Calculated properties

TASK gives an O vacancy with 2 N in place of 2 O beside it near the interface of amorphous SiO2 on amorphous InGaZnO4 (model 2) (1.2 Å into the amorphous InGaZnO4 from interface 1) (remark: one site in one model; one charge is only metastable; the glass itself may hold the carrier; includes a wider rearrangement of the stack; the same calculation in HSE06 missed its lab check) an E(+3/+2) − EV, with EV of amorphous InGaZnO4 of -0.28 eV, an E(+3/+1) − EV, with EV of amorphous InGaZnO4 of -0.41 eV and an E(+2/+1) − EV, with EV of amorphous InGaZnO4 of -0.54 eV.

CCSD(T)//ωB97X-D3(BJ) predicts that the gas-phase ligand exchange Cu(Me-amd) + SiH3N(CH3)2 → Cu(N(CH3)2) + SiH3N(C(CH3)(NCH3))(CH3) (Me-amd: N,N'-dimethylacetamidinate) (remark: not checked against measurements) has a reaction enthalpy ΔHr (298 K) of 76.8 kJ mol⁻¹.

rev-vdW-DF2 gives adsorbed H atom on O-precovered Rh(211), O precoverage 7.5 × 10¹⁴ cm⁻² (A = 1.07 nm²) an adsorbate net charge from Bader charge analysis of -0.11 e, a Δφ on adsorption of 0.13 eV and a highest harmonic vibrational frequency of the adsorbate of 1360 cm-1.

scalar-relativistic r2SCAN gives an isolated pair of neutral Al and Rb atoms (lowest electronic state found) an energy of the second-lowest electron configuration found relative to the lowest at r = 0.25 Å of 0.02 eV, an energy of the second-lowest electron configuration found relative to the lowest at r = 0.35 Å of 0.69 eV, an energy of the second-lowest electron configuration found relative to the lowest at r = 0.4 Å of 0.01 eV, an energy of the second-lowest electron configuration found relative to the lowest at r = 0.45 Å of 0.22 eV, an energy of the second-lowest electron configuration found relative to the lowest at r = 0.5 Å of 0.19 eV and an energy of the second-lowest electron configuration found relative to the lowest at r = 0.6 Å of 0.29 eV.

HISS gives an N dangling bond bonded to two Si, close to the interface of Si2N2O on (001) Si (4.6 Å into the amorphous Si2N2O from interface 1, total charge 0, reaction: N• + H2 → N-H + H) (remark: one path at one site in one model; not checked against measurements) an ETS − EFS of 0.62 eV.

PBEsol on rescaled r2SCAN geometries gives an unsupported (100) film with a thickness of 0.67 nm, made of trimolybdenum silicide [No. 223] (5 atomic planes, Mo/Si termination top and bottom, 300 K, I ∥ less conductive in-plane <100> axis) (remark: not checked against measurements) a ballistic conductance per unit width of 6.64 G₀/nm, a ballistic conductance normalised to cross-sectional area of 0.770 ×10¹⁵ S/m², a ratio of ballistic conductance per cross-sectional area to that of the bulk of 0.950 and a conductivity relative to bulk at the same constant relaxation time of 0.713.

HSE06 ΔSCF on r2SCAN+rVV10 geometries predicts that a Si atom (in Cl2Si; bonded to 2 Cl, and to Si and Ge of the surface) of reacted SiCl2 (inserted into a surface Ge-Si bond) on Si0.5Ge0.5(100)-(2×1) slab whose dimer atoms each carry one H (adsorbed at an areal density of 0.82/nm²) (remark: not checked against measurements; one random arrangement of the alloy; other products may be lower) has a Si 2p3/2 BE shift from Si with 2 bonded Cl neighbors in SiCl2 vapor of -3.46 eV.

HSE gives I on S's site in free-standing monolayer 2H-WS2 (remark: such values missed their lab check) a (+1/0) defect level above the top of the valence band of 1.42 eV, a (+1/0) defect level below the bottom of the conduction band of 0.94 eV, a defect level ε(+1/0) with respect to the vacuum level of -4.69 eV, a (0/-1) defect level above the top of the valence band of 2.39 eV, a (0/-1) defect level below the bottom of the conduction band of -0.03 eV and a defect level ε(0/-1) with respect to the vacuum level of -3.73 eV.

rev-vdW-DF2//r2SCAN+rVV10 predicts that Ti(NMe2)4 adsorbed on Si(100)-(2×1), with one OH and one H on each dimer, and every OH on the same side of the row (coverage 0.85 per nm², intact) (remark: not checked against measurements) has an adsorption energy (negative if bound) of -0.85 eV.

r²SCAN predicts that a Zn atom (bonded to 4 O; 3.04 Å from the defect) at an O vacancy (charge +2; the missing O was bonded to 4 In; nearest metals In at 2.1 Å, In at 2.3 Å, In at 2.6 Å, In at 2.7 Å and Zn at 3.0 Å) in non-crystalline In-Zn oxide of metal composition In:Zn = 1:1 (remark: such values missed their lab check; a learned potential made the glass; includes a lasting rearrangement of the glass) has a ⁶⁷Zn NQCC (C_Q) of 14.0 MHz and an EFG tensor asymmetry of 0.53.

PBE0-D3(BJ)//ωB97X-D3(BJ) predicts that the gas-phase reaction Al(CH3)3 + Si(OOH)(OSiH3)3 → Al(OOSi(OSiH3)3)(CH3)2 + CH4 (second reactant: a molecular model of a hydroperoxide; surface modeled: silica) (remark: not checked against measurements; the new group bends back onto the metal, which a surface may not allow) has a reaction enthalpy ΔHr (298 K) of -187.7 kJ mol⁻¹.

r2SCAN+rVV10 predicts that a substrate-free ZrO2 film with a thickness of 8 cation layers, cut parallel to the (111) plane of the polar Pca21 crystal (Ps along c, 1 × (OH⁻ on the + face, H⁺ on the − face) adsorbed per cell of area 46 Å²) (remark: not checked against measurements) has an average bond length of OH coordinated to 2 cations on the positively polarized surface of 2.27 angstrom and an average net Bader charge of 2-fold cation-coordinated OH at the positive polar surface of -0.70 e.

rev-vdW-DF2 gives Mo(NH)F* → MoNF* + H* on the Mo/N-terminated β-Mo2N(001) surface (remark: this method missed its lab check) an activation energy from the adsorbed reactant of 1.18 eV.

r2SCAN-D4//ωB97X-D3(BJ) gives the abstraction reaction WF6 + CH3 → WF5 + CH3F in the gas phase (remark: the same calculation in ωB97M-V missed its lab check on transition metals' reaction enthalpies; strong spin-orbit coupling is left out) a reaction enthalpy ΔHr (298 K) of 90.6 kJ mol⁻¹.

transition-state theory on r2SCAN+rVV10 predicts that the reaction [C2H5O]* + HfCl4 → Cl* + [C2H5O]HfCl3 at a full inhibitor layer of ethanol (bound by EtOH → C2H5O* + ½ H2; 5.9 per nm²) on Mo (110), bare (10 Pa gas pressure, 1.54 nm² cell) (remark: not checked against measurements; from a constrained structure, not a true saddle; the top may be a constrained point on the way into the layer; with estimated vibrations) has an activation energy for reaction out of the adsorbed state from the Arrhenius equation at 250 °C of 0.82 eV, a log₁₀ of the Arrhenius prefactor for the surface reaction starting from the adsorbed state, in s⁻¹, at 250 °C of 12.5, a base-10 logarithm of the unimolecular rate constant from the adsorbed state in s⁻¹ at 250 °C of 4.5, a log10 of the reverse rate constant in s⁻¹ at 250 °C of -4.0 and a log10 γ (γ = reaction probability per collision) at 250 °C of -9.1.

rev-vdW-DF2//r2SCAN+rVV10 gives the reaction [C2H5O]* + Hf(OtBu)4 → OtBu* + [C2H5O]Hf(OtBu)3 (Hf(OtBu)4 = tetrakis(tert-butoxo)hafnium) at a full inhibitor layer of ethanol (bound by EtOH → C2H5O* + ½ H2; 5.7 per nm²), less one molecule per cell, on Ru (0001), bare (supercell area of 1.57 nm²) (remark: not checked against measurements; an unconfirmed saddle) an apparent barrier (transition state vs. separated reactants) of 1.52 eV and an Ea from the adsorbed state of 2.27 eV.